First-principles data

Crystal & Case & Method & Remark & Ground-state q$_{Bader}$(Cu) [e] & Bader charge on core-ionised Cu, counting the hole's positive charge [e] \\
\hline
bare Cu(111) slab & surface Cu atom (bonded to 6 Cu, and to 2 O of the adsorbate; 1.0 Å above the adsorbate-free surface's top heavy atom) beside the adsorbed product of the step O2 → O* + O* (O2 dissociates at its O-O bond), coverage 1.14 per nm² & r2SCAN on r2SCAN+rVV10 geometries & the product may have lower forms & 0.65 & 1.11 \\